PBEsol on r²SCAN+rVV10 geometries predicts that a T-phase (P42/nmc) HfO<sub>2</sub> (101) film with 6 layers of metal ions and vacuum on both sides (indexed on a 3.6 × 3.6 × 5.2 Å cell, bare, doped with 1 Y for Hf and 1 interstitial H per 45 Å² cell, dopants in the second cation layer) (remark: the same calculation in r2SCAN+rVV10 missed its lab check; the doped film is only metastable; the doped film is only metastable with the dopants in the middle) has an energy of segregation from the film centre (negative if exothermic) of -0.646 eV per Y.